DFT results

According to DFT-r2SCAN, ruthenium monoaluminide (Pm-3m) (tensile loading in the [221] direction, uniaxial stress state) (remark: run without spin, though a magnetic state lies lower at the highest stress; past the first instability in r2SCAN) has a distance between the Ru-Al neighbours that the load stretches most (at 15% tensile strain) of 2.955 Å, a distance between the Ru-Al neighbours that the load stretches most (at 17.5% tensile strain) of 3.025 Å, a distance between the Ru-Al neighbours that the load stretches most (at 20% tensile strain) of 3.098 Å and a distance between the Ru-Al neighbours that the load stretches most (at 22.5% tensile strain) of 3.172 Å.